Task: estimate the DFT (PBEsol) result for orthorhombic CoCuPd<sub>8</sub> in Cmmm, orthorhombic (at a pressure of 6 GPa) (remark: without LO-TO splitting).
Answer: highest-frequency Γ mode without LO–TO splitting 254 cm-1

Q: What does DFT-LDA give for K4NiSb2S8 in P-1 (remark: without LO-TO splitting)?
A: The highest-frequency Γ mode without LO–TO splitting is 384 cm-1.

Q: What does HSE06 hybrid DFT give for PtZn3 in P4/mmm (remark: without LO-TO splitting)?
A: The highest-frequency Γ mode without LO–TO splitting is 179 cm-1.

Task: estimate the PET-MAD-S 1.6 (machine-learned potential) result for tetragonal KTl<sub>2</sub>NbSe<sub>4</sub> in I-42m, tetragonal (remark: without LO-TO splitting).
Answer: highest-frequency Γ mode without LO–TO splitting 307 cm-1